DFT results

crystal & case & method & remark & length of the shortest molybdenum–nitrogen bond [angstrom] & longest Mo-N bond distance [angstrom] & closest Mo–O contact distance to the surface [angstrom] & d_max(Mo–O) to the surface [angstrom] & vertical offset Δz from the highest non-H atom of the pre-adsorption surface [angstrom] \\
\hline
SiO2 (amorphous, 4.1 surface OH per nm²) & Mo atom (in C8H25MoN4; bonded to 4 N, and to 2 O of the surface) of reacted Mo(NMe2)4 (turned into C8H25MoN4 (with H from the slab, on O)), coverage 0.69 per nm² & r²SCAN+rVV10 & one small patch, and a learned potential made the glass; the surface is metastable, as it has a lower form; other products may be lower & 1.93 & 2.37 & 2.37 & 2.38 & 1.2 \\